First-principles data

ZnCo3Fe8O16 (P-4m2) by r2SCAN+U => maximum local magnetic moment 4.01 Bohr magnetons, magnetization 1.20 T, energy by which FM order is favored over the best competing order -77 meV per magnetic atom
triclinic CuZr7O16 (P1, No. 1) by PBE0 (remark: the magnetic order is undecided) => maximum local magnetic moment 1.09 Bohr magnetons, magnetization 0.00 T, energy by which FM order is favored over the best competing order 0.0 meV per magnetic atom
orthorhombic LaCrOS2 (Pnma, No. 62) by r2SCAN+rVV10 => maximum local magnetic moment 2.41 Bohr magnetons, magnetization 0.40 T, energy by which FM order is favored over the best competing order 1 meV per magnetic atom
orthorhombic Rb2TaNiSe4 (Fddd, No. 70) by r2SCANh (remark: the magnetic order is undecided) => maximum local magnetic moment 0.95 Bohr magnetons, magnetization 0.05 T, energy by which FM order is favored over the best competing order 0.0 meV per magnetic atom
PuIn5 (Cmmm) by r²SCAN => maximum local magnetic moment 5.38 Bohr magnetons, magnetization 0.00 T, magnitude of the spin polarisation of the Fermi-level density of states 0.00 %, energy by which FM order is favored over the best competing order -46 meV per magnetic atom
Cd11Zn4NbTe16 (Fmm2) by r2SCAN+rVV10 (remark: the magnetic order is undecided) => maximum local magnetic moment 1.83 Bohr magnetons, magnetization 0.03 T, energy by which FM order is favored over the best competing order 0.0 meV per magnetic atom
TiCoPt (Cmcm) by r²SCAN => maximum local magnetic moment 1.39 Bohr magnetons, magnetization 0.00 T, magnitude of the spin polarisation of the Fermi-level density of states 0.00 %, energy by which FM order is favored over the best competing order -5 meV per magnetic atom
Ag24Mg7SnF48 (P-1) by r²SCAN (remark: the magnetic order is undecided) => maximum local magnetic moment 0.53 Bohr magnetons, magnetization 0.07 T, magnitude of the spin polarisation of the Fermi-level density of states 99 %, energy by which FM order is favored over the best competing order 2 meV per magnetic atom
tetragonal Co9Si4B2 (I-42m, No. 121) by r²SCAN => maximum local magnetic moment 0.85 Bohr magnetons, magnetization 0.50 T, magnitude of the spin polarisation of the Fermi-level density of states 17 %, energy by which FM order is favored over the best competing order 44 meV per magnetic atom
rhombohedral Mn5Pd10In4Sb (R-3m, No. 166) by r²SCAN => maximum local magnetic moment 4.22 Bohr magnetons, magnetization 0.79 T, magnitude of the spin polarisation of the Fermi-level density of states 16 %, energy by which FM order is favored over the best competing order 12 meV per magnetic atom
monoclinic CaY3Ti4O12 (Pm, No. 6) by r²SCAN (remark: the magnetic order is undecided) => maximum local magnetic moment 0.57 Bohr magnetons, magnetization 0.15 T, magnitude of the spin polarisation of the Fermi-level density of states 100 %, energy by which FM order is favored over the best competing order 3 meV per magnetic atom
nickel by r²SCAN => maximum local magnetic moment 0.81 Bohr magnetons, magnetization 0.82 T, magnitude of the spin polarisation of the Fermi-level density of states 76 %, energy by which FM order is favored over the best competing order 92 meV per magnetic atom; vs measured: ordered moment = 0.6 μB (fcc, for Ni, 0 K, neutron diffraction), saturation magnetisation = 0.609 T (300 K)